Calculated properties

Compound & Symmetry & Case & Theory & Net magnetic moment [μB per atom] & measured \\
\hline
SV & Cmcm, no. 63 & same cell size and shape as VSe & RPBE & 0.00 & - \\
BiFeO$_6$PbTi & Imm2, no. 44 & (001)-plane biaxial strain: +3% & PBEsol & 0.50 & - \\
hexagonal close-packed Tm & - & (0001)-plane biaxial strain: +3% & r2SCAN & 1.68 & unstrained Tm (P63/mmc): saturation moment per atom 7.14 μB \\
CoO$_2$Zn & Cm, no. 8 & (001)-plane biaxial strain: -1% & BLYP & 0.75 & - \\
CoMn$_2$O$_3$ & P$\bar{3}$m1, no. 164 & - & PBE & 0.00 & - \\
NbO$_4$V & Cmmm, no. 65 & - & HSEsol & 0.33 & - \\
Al$_2$FeLa$_3$O$_9$ & P4/mmm, no. 123 & - & revPBE & 0.15 & - \\
As$_6$Ba$_4$Cd$_3$Mn$_2$ & Cmcm, no. 63 & - & PBE & 0.01 & - \\